At the r²SCAN level, a S dopant on a Cl site (SCl) in Ba2H2O2ClI (space group P3m1) (on 1 of 4 sublattice sites) shows a substitution energy of 3.53 eV.
According to PBEsol, Cu substituting for Rh in Ca2RhPdSn4 (space group Amm2) (1 in 4) has a substitution energy of 1.16 eV.
At the HSE06 level, a P dopant on an O site (PO) (site 2 of 4) in Ga2GeO5 (space group Pnnm) (on 1 of 20 sublattice sites) shows a substitution energy of 5.65 eV.
According to PBEsol+D3(BJ), a Bi dopant on a Te site (BiTe) (site 5 of 6) in Cd3Zn5Te8 (space group Pmm2) (on 1 of 16 sublattice sites) (remark: doubtful: it includes the strain energy of another functional's geometry) has a substitution energy of 1.69 eV.
At the HSE06 level, a Sn dopant on an In site (SnIn) in Hf2Nb2In (space group I4/mmm) (on 1 of 5 sublattice sites) shows a substitution energy of -0.33 eV.
At the PET-OMat-S (machine-learned potential) level, Mo substituting for Ru in YMnRuC2 (space group I-4m2) (1 in 5) shows a substitution energy of 0.58 eV.
According to PET-OMat-S (machine-learned potential), an Ir dopant on a Hf site (IrHf) in 1T-HfTe2 (space group P-3m1) (on 1 of 9 sublattice sites) (remark: doubtful: it includes the strain energy of another functional's geometry) has a substitution energy of 2.29 eV.
According to PBEsol, a Cu dopant on a Fe site (CuFe) (site 2 of 2) in Mn3Fe4 (space group R3) (on 1 of 20 sublattice sites) (remark: doubtful: the cells may differ in a second way, such as a distortion that only some of them made, so their differences needn't come from the stated change) has a substitution energy of 0.46 eV.